Ce5Y2O13 (R3m, #160) was studied in r2SCAN shifted to the HSE06 gap, where its long-wavelength index of refraction equals 2.28, its electronic part of the relative permittivity (ε_el) equals 5.19, its RI at 589 nm equals 2.40, its zero-frequency electronic birefringence Δn(0) equals 0.016, its refractive-index anisotropy at 589 nm equals 0.012 and its constringence equals 13. Mg4MnTe5 (I-4) was studied in r2SCAN+rVV10 shifted to the HSE06 gap, where its long-wavelength index of refraction equals 2.27, its electronic part of the relative permittivity (ε_el) equals 5.15, its RI at 589 nm equals 2.40, its zero-frequency electronic birefringence Δn(0) equals 0.001, its refractive-index anisotropy at 589 nm equals 0.001 and its constringence equals 13. Na3In3IrO8 (R-3m, #166) was studied in r2SCAN shifted to the HSE06 gap, where its long-wavelength index of refraction equals 2.02, its electronic part of the relative permittivity (ε_el) equals 4.07, its RI at 589 nm equals 1.83, its zero-frequency electronic birefringence Δn(0) equals 0.236, its refractive-index anisotropy at 589 nm equals 0.230 and its photon energy hν at the 1 per micron onset of direct absorption equals 1.53 eV. Within r2SCAN shifted to the HSE06 gap, SrAg(SeO3)2 (C2/c, #15) is found to have a long-wavelength index of refraction of 1.96, an electronic part of the relative permittivity (ε_el) of 3.82, a RI at 589 nm of 2.24, a zero-frequency electronic birefringence Δn(0) of 0.395, a refractive-index anisotropy at 589 nm of 0.988 and a photon energy hν at the 1 per micron onset of direct absorption of 2.28 eV. YTiTaO6 (P-31c, #163) was studied in r2SCAN shifted to the HSE06 gap, where its long-wavelength index of refraction equals 2.08, its electronic part of the relative permittivity (ε_el) equals 4.34, its RI at 589 nm equals 2.13, its zero-frequency electronic birefringence Δn(0) equals 0.121, its refractive-index anisotropy at 589 nm equals 0.132 and its constringence equals 30. KMnF4·H2O (C2/c, #15) was studied in r2SCAN+U shifted to the HSE06 gap, where its long-wavelength index of refraction equals 1.49, its electronic part of the relative permittivity (ε_el) equals 2.23, its RI at 589 nm equals 1.51, its zero-frequency electronic birefringence Δn(0) equals 0.073, its refractive-index anisotropy at 589 nm equals 0.077 and its constringence equals 52. Na2LiIrH6 (P-3m1, #164) was studied in r2SCAN shifted to the HSE06 gap with spin–orbit coupling, where its long-wavelength index of refraction equals 1.76, its electronic part of the relative permittivity (ε_el) equals 3.08, its RI at 589 nm equals 1.79, its zero-frequency electronic birefringence Δn(0) equals 0.044, its refractive-index anisotropy at 589 nm equals 0.049 and its constringence equals 30. Within r2SCAN+rVV10 shifted to the HSE06 gap, Ba3SiSe5 (Pnma, #62) is found to have a long-wavelength index of refraction of 2.35, an electronic part of the relative permittivity (ε_el) of 5.52, a RI at 589 nm of 2.48, a zero-frequency electronic birefringence Δn(0) of 0.034, a refractive-index anisotropy at 589 nm of 0.047 and a constringence of 14.